Formula, Space group, Case, Theory, Result
Ni7Ca3B2, C2/m, "cobalt-on-nickel substitution (Co_Ni) (12-fold site), substitution level 1/21", GGA-PBEsol, substitution energy 0.43 eV
PdZr2Hf, P4/mmm, -, HISS, density of states within about 0.4 eV of the Fermi level 0.799 states/eV per atom
Cu4PtTa, F-43m, "nickel-on-copper substitution (Ni_Cu), doped with 25% nickel", r²SCAN, lattice constant a 6.709 Å; mean distance from the doped site to its 6 nearest neighbours 2.372 Å; change in volume per atom -1.383 %
AgNa5As2S8, Pm, -, M08-HX, median energy of the optical transitions 10.28 eV
Al2GaB3N6, P31m, "(10-10) surface, 8.6 Å film", HSE06@PBE, electron affinity 2.12 eV
NiCo2Ru, P-6m2, "(11-20) surface, slab thickness = 3.8 Å", HSE, computed band gap 0.00 eV
GaAu2Y3, P4/mmm, -, vdW-DF, density of states within about 0.4 eV of the Fermi level 0.678 states/eV per atom
wolframite indium niobate, -, "silver-on-niobium substitution (Ag_Nb), substitution level 1/4", GGA-PBEsol, substitution energy 11.75 eV